Pd2Si (P-62m), -1% biaxial strain in the (11-20) plane | r2SCAN+SOC | electronic DOS in a window of about ±0.2 eV centered on the Fermi energy 0.198 states/eV per atom
UPb (Pm-3m) | WC | electronic DOS in a window of about ±0.2 eV centered on the Fermi energy 2.341 states/eV per atom | average band velocity magnitude at EF 1.527 10⁵ m/s | spin polarization near the Fermi level 69.05 % | largest on-site spin moment 2.545 μB
A15 Nb₃Si (Pm3̄n) | LDA | electronic DOS in a window of about ±0.2 eV centered on the Fermi energy 1.279 states/eV per atom
IrCuAl₂ (Cmme), at 3 GPa | r2SCAN+SOC | electronic DOS in a window of about ±0.2 eV centered on the Fermi energy 0.075 states/eV per atom
LaNi2Ga (P63/mmc) | HSE06 | electronic DOS in a window of about ±0.2 eV centered on the Fermi energy 0.548 states/eV per atom
WIr₂Co (P4/mmm) | SG4 | electronic DOS in a window of about ±0.2 eV centered on the Fermi energy 0.847 states/eV per atom | average band velocity magnitude at EF 3.386 10⁵ m/s | total energy with respect to the Cmcm structure 82.89 meV per atom
Y₂Ir₆B (Fm3̄m), +2% biaxial strain in the (001) plane | LDA | electronic DOS in a window of about ±0.2 eV centered on the Fermi energy 0.487 states/eV per atom
InAlPSb (P2₁/m), +2% biaxial strain in the (001) plane, other dimensions held | HSE06 | electronic DOS in a window of about ±0.2 eV centered on the Fermi energy 0.233 states/eV per atom | total energy per atom referenced to zero strain 7.353 meV per atom | average in-plane normal stress (+ tensile, − compressive) 2.431 GPa